| Crystal | Case | Theory | Remark | ¹⁷O quadrupole coupling constant (C_Q) [MHz] | EFG tensor asymmetry |
|---|---|---|---|---|---|
| amorphous InGaZnO4 (cooled at 270 K/ps) | O atom (neighbours Zn at 1.89 Å (which has 4 O), Zn at 1.95 Å (5 O), In at 2.02 Å (5 O); 3.09 Å from the defect) at an O vacancy (charge +2; the missing O was bonded to 1 In, 1 Ga and 2 Zn; nearest metals In at 2.4 Å, Zn at 2.4 Å, Ga at 2.6 Å, Zn at 3.0 Å and Zn at 3.2 Å) | HSE06 on r²SCAN geometries | such values missed their lab check; a learned potential made the glass | 3.99 | 0.68 |